Calculated properties

CoTiSi in P-62m was studied in LDA, where its DOS within ~0.4 eV of EF equals 0.734 states/eV per atom.

Zinc at the gold position (Zn_{Au}) in δ-SnAu (1 of 16 replaced) was studied in r2SCAN, where its DOS within ~0.4 eV of EF equals 0.320 states/eV per atom.

Molybdenum at the iridium position (Mo_{Ir}) in Ir3Nb in Pm-3m (1 of 24 replaced) was studied in OFR2, where its DOS within ~0.4 eV of EF equals 0.481 states/eV per atom.

Within r2SCAN, cubic perovskite BaNbO3 in Pm-3m is found to have a DOS within ~0.4 eV of EF of 0.252 states/eV per atom.